Simulation summary

According to HSE06, PdAu2Sn4 in R-3m (lattice parameters set to PdAu2In4 values) has a calculated band gap of 0.00 eV.
According to Stillinger-Weber (force field), Hg2Zn3Se4Te in R3m (at 4 GPa) has a volume of 24.6 Å³ per atom.
According to HSE06, YCo2NiGa4 in R-3m (-1.5% uniaxial strain along [0001]) has a volume of 14.7 Å³ per atom.
At the r²SCAN level, CrFe5Zn2 in I4/mmm (remark: doubtful: it relaxed to a cell whose proportions differ from the given one's by over 8%) shows a lowest optical phonon at the zone centre (negative if imaginary) of 109.4 cm⁻¹.
At the SCAN+rVV10 level, RhSeSO8 in Cm (at 8 GPa) shows a largest spin moment on one atom of 0.528 μB.
According to r²SCAN, MgHfZnCd in Cm has a density of 8.306 g/cm³, a mean distance to the nearest neighbour of 2.854 Å, a lattice constant a of 13.07 Å, a lattice constant b of 7.100 Å, a lattice constant c of 9.182 Å and a β of the conventional cell of 134.4 °.
According to BLYP, anti-La2O3-type magnesium nitride ((11-20) in-plane biaxial strain of -1.5%) has a mean electron mass of 0.19 electron masses.
According to r²SCAN+D3(BJ), Mg2SnGeS6 in R3 has a density of 3.654 g/cm³, a mean distance to the nearest neighbour of 2.440 Å, a lattice constant a of 6.299 Å, a lattice constant c of 17.15 Å and a mean distance from the Mg site to its 3 nearest neighbours of 2.506 Å.
At the LDA level, Zr3NbAl2C2 in P3m1 (remark: doubtful: it includes the strain energy of another functional's geometry) shows an energy of formation of -0.69 eV per atom.
According to rVV10, bromoform (CHBr3) in P63 has a calculated smallest direct gap of 3.364 eV.
According to r²SCAN, SnH2F2 in C2/c (at 4 GPa) (remark: doubtful) has a mean electron mass of 0.80 electron masses.
At the HSE06+D3(BJ) level, C18H8N4O2 in C2/m (-1% uniaxial strain along [100]) shows a calculated smallest direct gap of 2.799 eV.